| crystal | case | theory | remark | result |
|---|---|---|---|---|
| amorphous indium gallium zinc oxide with an atomic ratio of In:Ga:Zn = 2:3:1 | O atom (bonded to 1 In and 2 Ga at 1.83 to 2.40 Å), defect-free, melt-quenched sample 4 | DFT (r2SCAN) | such values missed their lab check; a learned potential made the glass | ¹⁷O quadrupole coupling constant (C_Q) 4.18 MHz; quadrupole asymmetry parameter η 0.50 |
| a-InZnO (In:Zn = 1:5) | O atom (bonded to 1 In and 3 Zn; 3.07 Å from the defect) at an O vacancy (charge +2; the missing O was bonded to 1 In and 2 Zn; nearest metals In at 2.1 Å, Zn at 2.3 Å, Zn at 2.4 Å, Zn at 3.1 Å and Zn at 3.1 Å) | LAK on r²SCAN geometries | such values missed their lab check; a learned potential made the glass | ¹⁷O quadrupole coupling constant (C_Q) 3.94 MHz |
| amorphous In-Ga oxide (In:Ga = 2:1) | O atom (bonded to 2 In and 1 Ga; 2.69 Å from the defect) at interstitial H (charge -1; as H on metal; nearest metals Ga at 1.6 Å, In at 2.1 Å, Ga at 3.0 Å, Ga at 3.1 Å and Ga at 3.4 Å) | LAK on r²SCAN geometries | such values missed their lab check; a learned potential made the glass; usually not the lowest form at this charge | ¹⁷O quadrupole coupling constant (C_Q) 4.23 MHz |
| a-InZnO (In:Zn = 1:2) | O atom (bonded to 1 In and 3 Zn; 2.65 Å from the defect) at an O vacancy (charge +2; the missing O was bonded to 1 In and 3 Zn; nearest metals Zn at 2.0 Å, Zn at 2.1 Å, Zn at 2.5 Å, In at 2.8 Å and In at 2.9 Å) | LAK on r²SCAN geometries | such values missed their lab check; a learned potential made the glass; includes a lasting rearrangement of the glass | ¹⁷O quadrupole coupling constant (C_Q) 3.82 MHz |
| amorphous In-Ga oxide (In:Ga = 1:2) | O atom (bonded to 1 In and 2 Ga at 1.84 to 2.13 Å), defect-free, quenched sample 3 | HSE06 on r²SCAN geometries | such values missed their lab check; a learned potential made the glass | ¹⁷O quadrupole coupling constant (C_Q) 5.74 MHz |
| amorphous In2O3 (a-In2O3) | O atom (bonded to 3 In; 3.30 Å from the defect) at an O vacancy holding two H (charge +2; as one H on metal and a hydroxyl; the missing O was bonded to 3 In; nearest metals In at 2.2 Å, In at 2.3 Å, In at 2.4 Å, In at 3.2 Å and In at 3.2 Å) | LAK on r²SCAN geometries | such values missed their lab check; a learned potential made the glass | ¹⁷O quadrupole coupling constant (C_Q) 3.52 MHz |
| amorphous Ga-Zn oxide (Ga:Zn = 1:1) | O atom (bonded to 2 Ga and 2 Zn; 3.44 Å from the defect) at an O vacancy (charge +2; the missing O was bonded to 1 Ga and 3 Zn; nearest metals Ga at 2.1 Å, Zn at 2.7 Å, Zn at 2.8 Å, Zn at 2.9 Å and Ga at 3.2 Å) | HSE06 on r²SCAN geometries | such values missed their lab check; a learned potential made the glass; includes a lasting rearrangement of the glass | ¹⁷O quadrupole coupling constant (C_Q) -1.23 MHz |
| amorphous Ga2O3 (a-Ga2O3) | O atom (bonded to 3 Ga; 3.32 Å from the defect) at an O vacancy (charge +2; the missing O was bonded to 3 Ga; nearest metals Ga at 1.7 Å, Ga at 2.0 Å, Ga at 2.8 Å, Ga at 3.3 Å and Ga at 3.3 Å) | HSE06 on r²SCAN geometries | such values missed their lab check; a learned potential made the glass; includes a lasting rearrangement of the glass | ¹⁷O quadrupole coupling constant (C_Q) 5.36 MHz |
| amorphous In-Ga oxide (In:Ga = 1:5) | O atom (bonded to 3 Ga; 1.35 Å from the defect) at an O vacancy with two H 4.2 and 7.2 Å away (charge +2; as one H on metal and a hydroxyl; the missing O was bonded to 3 Ga; the metals nearest to the vacant site are Ga at 1.9 Å, Ga at 2.2 Å, Ga at 2.3 Å, Ga at 3.0 Å and Ga at 3.0 Å) | HSE06 on r²SCAN geometries | such values missed their lab check; a learned potential made the glass | ¹⁷O quadrupole coupling constant (C_Q) 5.11 MHz |
| amorphous In-Ga-Zn oxide (In:Ga:Zn = 1:4:1) | O atom (neighbours Ga at 1.85 Å (which has 4 O), Ga at 1.91 Å (4 O), Ga at 2.05 Å (4 O); 2.38 Å from the defect) at an O vacancy holding two H (charge 0; as two H on metals; the missing O was bonded to 3 Ga and 1 Zn; nearest metals Ga at 1.7 Å, Ga at 2.0 Å, Ga at 2.4 Å, Zn at 2.7 Å and Ga at 3.5 Å) | LAK on r²SCAN geometries | such values missed their lab check; a learned potential made the glass | ¹⁷O quadrupole coupling constant (C_Q) 5.93 MHz; quadrupole asymmetry parameter η 0.60 |
| amorphous In-Ga-Zn oxide (In:Ga:Zn = 5:1:3) | O atom (bonded to 2 In and 2 Zn; 3.62 Å from the defect) at an O vacancy (charge 0; the missing O was bonded to 2 In, 1 Ga and 1 Zn; nearest metals In at 1.7 Å, In at 1.9 Å, Zn at 2.6 Å, Ga at 3.2 Å and Ga at 3.3 Å) | HSE06 on r²SCAN geometries | such values missed their lab check; a learned potential made the glass | ¹⁷O quadrupole coupling constant (C_Q) 2.95 MHz |
| amorphous Ga-Zn oxide (Ga:Zn = 2:1) | O atom (bonded to 1 Ga and 2 Zn; 3.06 Å from the defect) at an O vacancy holding one H (charge +1; as H on metal; the missing O was bonded to 2 Ga and 1 Zn; nearest metals Ga at 1.9 Å, Zn at 2.0 Å, Ga at 2.5 Å, Ga at 2.5 Å and Zn at 3.5 Å) | HSE06 on r²SCAN geometries | such values missed their lab check; a learned potential made the glass; includes a lasting rearrangement of the glass | ¹⁷O quadrupole coupling constant (C_Q) 5.23 MHz |